DFT results

crystal	symmetry	case	functional	d(Nb–O) of the most stretched bond at shear strain γ = 14% [Å]	d(Nb–O) of the most stretched bond at shear strain γ = 14.8% [Å]	d(Nb–O) of the most stretched bond at shear strain γ = 15.8% [Å]	d(Nb–O) of the most stretched bond at shear strain γ = 17.5% [Å]
LiNbO3	R3c	LiNbO3-type structure, in shear on (0001) along [2-1-10], other stresses relaxed	r²SCAN	2.511	2.547	2.583	2.662